## In2NpCl6 (P42/mnm)
r2SCAN+rVV10 results
electron band mass: 23.00 m_e

## strontium arsenide (SrAs) (P-62m)
r2SCAN+rVV10 results
bulk modulus: 45 GPa

## cesium indium tin bromide (Cs2InSn2Br7) (I4/mmm)
r2SCAN+rVV10 results
m* of holes parallel to the (001) plane: 0.12 m_e

## intermetallic BaIrAgIn2 (P4/mmm)
r2SCAN results
barium electric field gradient (Vzz): 2.62 ×10²¹ V/m²
ηQ(Ba): 0.00
Ba quadrupolar coupling magnitude: 15.0 MHz
Ba NQR frequency ν_NQR (highest line): 7.49 MHz
silver electric field gradient (Vzz): -22.2 ×10²¹ V/m²
ηQ(Ag): 0.00

## strontium magnesium cobalt oxide (Sr3MgCoO6) (C2/c)
r2SCAN+U results
mean Co spin magnetic moment including the spin polarization it induces: 1 Bohr magnetons

## LiMn(CO3)2 (P-1)
r2SCAN+U results
net magnetization: 0.0 μB/atom

## Sc3PdCu2Al3 (P-62m)
r2SCAN results
density of states at the Fermi energy: 0.50 per eV per atom

## SrFe2PN (Cmcm)
r2SCAN results
partial DOS of Sr 4d states at EF per eV and Sr atom: 0.039
partial DOS of Fe 3d states at EF per eV and Fe atom: 0.23
partial DOS of P 3p states at EF per eV and P atom: 0.028
partial DOS of N 2p states at EF per eV and N atom: 0.063